First-principles data

crystal; space group; case; theory; remark; γ_surf [J m⁻²]
B4V3; Immm; (010) slab, 4.5 Å slab; HSE06; doubtful: it includes the strain energy of another functional's geometry; 4.53
IrRh2Ta3; P4/mmm; (101) slab, 5.5 Å slab; r2SCAN; -; 2.85